When orthorhombic TaBiO4 is calculated with r2SCAN, the dω/dP of the highest-frequency Γ-point mode is 4.56 cm⁻¹ per GPa, the Grüneisen parameter γ of the highest Γ-point mode is 0.53, the dω/dP of the highest Raman-active mode is 4.56 cm⁻¹ per GPa, the min. mode Gruneisen parameter at Γ (wavenumbers over 50 cm⁻¹) is -3.39, the B (hydrostatic compression) is 105 GPa and the highest Γ-point phonon frequency without LO–TO splitting is 902 cm⁻¹.
When BaVO3F (Pnma) is calculated with r2SCAN, the dω/dP of the highest-frequency Γ-point mode is 0.32 cm⁻¹ per GPa, the Grüneisen parameter γ of the highest Γ-point mode is 0.02, the dω/dP of the highest Raman-active mode is 0.32 cm⁻¹ per GPa, the min. mode Gruneisen parameter at Γ (wavenumbers over 50 cm⁻¹) is -0.23 and the B (hydrostatic compression) is 70 GPa.
When Th2CuAsN2 (#194) is calculated with r2SCAN, the dω/dP of the highest-frequency Γ-point mode is 1.92 cm⁻¹ per GPa, the Grüneisen parameter γ of the highest Γ-point mode is 0.40, the dω/dP of the highest Raman-active mode is 2.39 cm⁻¹ per GPa, the min. mode Gruneisen parameter at Γ (wavenumbers over 50 cm⁻¹) is -4.58, the B (hydrostatic compression) is 126 GPa and the highest Γ-point phonon frequency without LO–TO splitting is 600 cm⁻¹.
When NiSi2P3 (#36) is calculated with r2SCAN, the dω/dP of the highest-frequency Γ-point mode is 5.76 cm⁻¹ per GPa, the Grüneisen parameter γ of the highest Γ-point mode is 1.29, the dω/dP of the highest Raman-active mode is 5.76 cm⁻¹ per GPa, the min. mode Gruneisen parameter at Γ (wavenumbers over 50 cm⁻¹) is -0.84, the B (hydrostatic compression) is 114 GPa and the highest Γ-point phonon frequency without LO–TO splitting is 509 cm⁻¹.
When Li2Ca2C3O9 (#146) is calculated with r2SCAN, the dω/dP of the highest-frequency Γ-point mode is 5.59 cm⁻¹ per GPa, the Grüneisen parameter γ of the highest Γ-point mode is 0.18, the dω/dP of the highest Raman-active mode is 5.59 cm⁻¹ per GPa, the min. mode Gruneisen parameter at Γ (wavenumbers over 50 cm⁻¹) is -1.33 and the B (hydrostatic compression) is 47 GPa.
When ScSbO4 (#65) is calculated with r2SCAN, the dω/dP of the highest-frequency Γ-point mode is 5.71 cm⁻¹ per GPa, the Grüneisen parameter γ of the highest Γ-point mode is 1.38, the dω/dP of the highest Raman-active mode is 5.71 cm⁻¹ per GPa, the min. mode Gruneisen parameter at Γ (wavenumbers over 50 cm⁻¹) is -5.41, the B (hydrostatic compression) is 187 GPa and the highest Γ-point phonon frequency without LO–TO splitting is 772 cm⁻¹.